Crystal, Space group, Case, Method, Remark, Result, measured
SrMgZrVO6, F-43m, -, vdW-DF-C09, -, density of states within about 0.2 eV of the Fermi energy 0.278 states/eV per atom; spin polarisation of the electronic states near the Fermi level 85.88 %; largest atomic spin magnetic moment 0.844 μB, -
IrNi5, P-62m, at p = 8 GPa, DFT (PBEsol), -, volume change -2.982 %, -
Mn2CrGa3, P4/mmm, -, PET-OMat-S (machine-learned potential), not the ground state, second-order elastic constant C44 83.51 GPa; highest Gamma-point phonon wavenumber of the calculated cell 259.1 cm⁻¹; VRH Poisson's ratio 0.243; longitudinal sound velocity vl (polycrystalline) 4.752 km/s; shear sound speed (polycrystalline) 2.771 km/s; θD from elastic constants 383.5 K, -
orthorhombic Bi2Se3, -, "ε_[010] = +1.5%, uniaxial", hybrid DFT (HSE06), -, calculated Eg^dir 1.480 eV, "unstrained Bi2Se3 (tetradymite, R-3m): band gap = 0.27 eV (298 K)"
Ag3BiSe4, Amm2, -, DFT (r2SCAN), -, density 6.737 g/cm^3; average nearest-neighbor distance 2.638 Å, -
VHfCN, R3m, -, DFT (r2SCAN), -, unit cell dimension a 3.096 Å; c lattice constant 15.04 Å; density 10.19 g/cm^3; average nearest-neighbor distance 2.152 Å, -
PdNiSn2, P4mm, -, DFT (r2SCAN), -, density of states within about 0.2 eV of the Fermi energy 0.358 states/eV per atom; average vF 6.399 10⁵ m/s, -
Co2PdSiO4, Fmm2, -, mBEEF, -, calculated electronic band gap 0.7 eV, -
Ag2HgSiSeTe3, Cm, -, MACE-MPA-0+D3(BJ) (machine-learned potential), -, formation energy from the elements -0.1 eV/atom, -
MoRuCoAl, Pmmm, -, hybrid DFT (HSE06), without LO-TO splitting, highest-frequency Γ mode without LO–TO splitting 350 cm⁻¹, -
Zr2Hf2PtSe10, P3m1, +0.75% uniaxial strain along [11-20], rev-vdW-DF2, -, "strain-induced change in total energy 0.438 meV per atom; σ (uniaxial, tension positive) 0.804 GPa", -
Hf2TaGe2, P4/mbm, -, DFT (PBEsol), -, density of states within about 0.2 eV of the Fermi energy 0.385 states/eV per atom; isotropic shear modulus μ (Hill approximation) 103.5 GPa; Hill-averaged Young's modulus 257.1 GPa; second-order elastic constant C11 312.6 GPa; second-order elastic constant C12 101.6 GPa; second-order elastic constant C13 110.6 GPa, -
MgVF6, P4/mmm, "33% unlike-species pairs, P4/mmm ordering", CHGNet 0.3.0 (machine-learned potential), -, average volume per atom 15 Å³/atom, -
Mo2Au, I4/mmm, -, HSEsol, -, calculated electronic band gap 0.0 eV, -
Hf5AlC2, P-6m2, -, rSCAN, doubtful: it includes the strain energy of another functional's geometry, formation energy from the elements -0.7 eV/atom, -
Ni3Au, P63/mmc, -, DFT (r2SCAN), -, second-order elastic constant C13 131.4 GPa; second-order elastic constant C33 313.7 GPa; second-order elastic constant C44 50.50 GPa; largest atomic spin magnetic moment 0.714 μB; VRH Poisson's ratio 0.374; longitudinal sound velocity vl (polycrystalline) 4.494 km/s, -
WAsS5, C2/c, -, DFT (PBEsol), -, isotropic shear modulus μ (Hill approximation) 18.40 GPa; Hill-averaged Young's modulus 46.51 GPa; VRH Poisson's ratio 0.264; longitudinal sound velocity vl (polycrystalline) 3.518 km/s; shear sound speed (polycrystalline) 1.993 km/s; θD from elastic constants 237.4 K, -
Cd4Mg3S2Se5, R3m, -, SevenNet-l3i5+D3(BJ) (machine-learned potential), -, average volume per atom 21 Å³/atom, -
Mg2Ge2S3Se, R-3m, -, DFT (r2SCAN), -, me* 0.29 m_0, -
Hg2Cd3Te5, R3m, -, DFT (r2SCAN), doubtful: the gap is so narrow that the bands may be inverted, me* 0.03 m_0, -
Ni13Co2, C2/m, -, PET-OMat-S (machine-learned potential), -, isotropic shear modulus μ (Hill approximation) 97.58 GPa; Hill-averaged Young's modulus 251.6 GPa; VRH Poisson's ratio 0.289; longitudinal sound velocity vl (polycrystalline) 6.031 km/s; shear sound speed (polycrystalline) 3.283 km/s; θD from elastic constants 493.7 K, -
Y4AlAs5, I4/m, -, DFT (PBEsol), -, calculated electronic band gap 0.0 eV, -
Ge2SeTe, Cm, -, DFT (LDA), doubtful: it includes the strain energy of another functional's geometry, "E − E(R3m order, 40% unlike pairs) 10.65 meV per atom", -
C10H10Au2Cl2N2O2, P-1, -, B1WC, -, calculated electronic band gap 3.3 eV, -